Calculated properties

## BaAuO2 in P63/mmc, +1.12% [0001]/[11-20] shear strain
MVS results
D(E) averaged from about 0.2 eV below to about 0.2 eV above EF: 1.572 states/eV per atom

## KGaSnS4 in I-4, (001) plane strained biaxially by +1.5%, remaining dimensions unchanged
CAM-B3LYP results
theoretical min. direct gap: 6.096 eV
lab value: unstrained KGaSnS4 (cubic, Pa-3): band gap = 2.1 eV